formula; symmetry; functional; E_f [eV/atom]
BaCsTeF; P4/nmm; PET-MAD-S 1.6+D3(BJ) (machine-learned potential); -2.44